| Compound | Symmetry | Case | Theory | Remark | Vacuum work function [eV] | measured |
|---|---|---|---|---|---|---|
| NiAsP | Pca21, #29 | (010) surface plane, thickness t = 16.7 Å | DFT-LDA | - | 4.81 | - |
| rock salt VC | Fm-3m, #225 | (001) surface plane, thickness t = 22.6 Å | WC | - | 4.33 | VC (Fm-3m): work function 3.85 eV (298 K) |
| C | R-3m, #166 | freestanding sheet, 1L | SCAN | doubtful | 4.28 | C (graphene): work function 4.5 eV (monolayer, neutral graphene) |
| W3GeSi5 | Fmm2 | (010) surface, 20.5 Å film | optB88-vdW | - | 4.56 | - |
| α-Ta | - | (001) surface plane, thickness t = 11.5 Å | rVV10 | - | 4.16 | work function 4.15 eV (single crystal, (001) face) |
| MnP-type ZrTe | - | (001) surface plane, thickness t = 14.1 Å | DFT (PBE) | - | 3.76 | - |
| B2 FeCo | Pm-3m, #221 | (110) surface plane, thickness t = 9.9 Å | DFT (PBEsol) | - | 4.98 | - |
| Ru3Ga4 | C2/m | (001) surface, 4.8 Å film | DFT (PBEsol) | - | 4.30 | - |
| Ti2ZrN3 | P-3m1, #164 | (10-10) surface plane, thickness t = 5.3 Å | r2SCAN+rVV10 | - | 4.16 | - |
| MoWNb2 | Cmm2, #35 | (010) surface plane, thickness t = 6.9 Å | DFT (PBE) | - | 4.63 | - |
| Mo3W | Cmmm, #65 | (010) surface plane, thickness t = 11.1 Å | r2SCAN meta-GGA | - | 4.54 | - |
| B20 NiSi | P213 | (001) surface, 6.7 Å film | DFT (PBE) | - | 4.73 | NiSi (Pnma): work function 4.82 eV |
| GaIn2Te2Se | P3m1, #156 | (11-20) surface plane, thickness t = 4.2 Å | DFT (PBEsol) | - | 4.64 | - |
| CuAsS | - | (001)-oriented film, approx. thickness 11 Å, Bi instead of the outermost As | r2SCAN meta-GGA | - | 4.33 | - |
| MoTiPdS6 | Cm, #8 | freestanding sheet, 3L | DFT-LDA | doubtful | 5.85 | - |
| NbSiAs | - | (100)-oriented film, approx. thickness 10 Å, Ge instead of the outermost As | WC | - | 4.33 | - |
| BiIn | P4/nmm, #129 | (100) surface plane, thickness t = 9.8 Å | DFT (PBEsol) | - | 4.02 | - |
| TiGeSi | C2/c, #15 | (001) surface plane, thickness t = 10.9 Å | DFT (PBE) | - | 3.92 | - |
| Al4CuRh | I422, #97 | (100) surface plane, thickness t = 9.1 Å | DFT (PBEsol) | - | 4.29 | - |
| hexagonal close-packed La | - | (0001) surface plane, thickness t = 9.1 Å | r2SCAN+D3(BJ) | - | 3.13 | La (α, hexagonal, P63/mmc): work function 3.5 eV |
| GeIn2Te4 | - | iodine-for-tellurium substitution (3-fold site) in a sheet, 1 out of 16 | DFT (PBEsol) | doubtful | 5.04 | - |
| TiHfS4 | Cmmm, #65 | (010) surface plane, thickness t = 4.2 Å | DFT (PBEsol) | - | 5.92 | - |
| Ti3CN2 | Immm | (001) surface, 9.1 Å film | WC | - | 2.77 | - |
| ZrHfN | Pmn21, #31 | (100) surface plane, thickness t = 8.2 Å | DFT (PBE) | - | 3.18 | - |
| Ru2YSi2 | I4/mmm, #139 | (100) surface plane, thickness t = 8.3 Å | r2SCAN meta-GGA | - | 4.44 | - |
| Cs2ZrPAs | Immm | (010) surface, 8.0 Å film | RPBE | - | 2.36 | - |
| MnCdTe2 | P-3m1, #164 | (10-10) surface plane, thickness t = 7.3 Å | DFT (PBE) | not the ground state | 4.79 | - |
| SnGeSiN4 | - | (100)-oriented film, thickness t ≈ 14 Å (ordered-cell indices), Hf substitution at the outermost Sn sites | DFT (PBE) | - | 4.23 | - |
| TiC | P63/mmc, #194 | (10-10) surface plane, thickness t = 12.4 Å | DFT (PBEsol) | - | 3.76 | TiC (Fm-3m): work function 3.35 eV (thermionic emission) |
| NbCrSe4 | Pmn21, #31 | freestanding sheet, 2L | rev-vdW-DF2 | - | 5.35 | - |
| TaNbN | P3m1 | (11-20) surface, 4.6 Å film | DFT (PBEsol) | - | 3.60 | - |
| Sn | Fm-3m, #225 | (110) surface plane, thickness t = 3.4 Å | DFT (PBE) | - | 4.05 | Sn (β, tetragonal, I41/amd): work function 4.38 eV (photoelectric) |